Within PBEsol, As<sub>2</sub>AuNa<sub>5</sub> (space group R-3m, #166) (remark: doubtful) is found to have a static permittivity of 20.1.
Within PBEsol, SrZnOTe (space group P63mc) is found to have a static permittivity of 11.8.
Within PBEsol, CdK<sub>2</sub>Se<sub>4</sub>Si (space group I-42m, #121) is found to have a static permittivity of 7.8.
Within PBEsol, O<sub>6</sub>P<sub>2</sub>Ra (space group P-31m, #162) is found to have a static permittivity of 10.1.